First-principles data

## zinc-blende GaAs [F-43m], W(i) defect, most stable geometry for each charge state
DD-r2SCAN results
relaxation volume (charge 0): 7.5 Å³
slope of the formation energy with tensile biaxial strain in the (001) plane (charge 0): -40 meV/%
slope of the formation energy with tensile strain under uniaxial stress along [110] (charge 0): -20 meV/%

## hydrogen-modified silicon (100) (starting surface: clean, p(2×2) asymmetric dimers, amount added: 3.4 atoms/nm²), recoil ejection of SiH from the surface, whole SiH group kicked along the outward surface normal, 3 Si–Si bonds to the surface, group's Si atom 1.39 Å below the topmost atom, 1.18 nm² cell, 0 K
RPBE on r2SCAN geometries results
remark: the same calculation in r2SCAN missed its lab check on differences between elements' cohesive energies
frozen-atom removal energy (to take neutral SiH far away with every atom frozen): 6.24 eV

## C at the Σ5 (001) twist grain boundary in bcc Mo, one solute atom per 0.99 nm²
PBEsol results
remark: the same calculation in r2SCAN missed its lab check
segregation energy from an interstitial site in bulk Mo (negative if bound) (most stable site): -2.89 eV

## amorphous SiO2 with an orthorhombic Hf0.5Zr0.5O2(100) overlayer, O atom (bonded to 1 Si at 1.62 Å and 1 Zr at 2.06 Å with an angle of 120°; 2.5 Å from the defect's centre; 0.5 Å into the amorphous SiO2 from the interface) at an O vacancy (charge 0; 1.8 Å into the orthorhombic Hf0.5Zr0.5O2 from the interface) in a stack
r2SCAN ΔSCF on HSE06 geometries results
remark: atoms' shifts narrowly missed their lab check; one small model of the interface; the alloy is an ordered stand-in
core-level O 1s binding-energy shift (relative to the same atom without the defect): -0.10 eV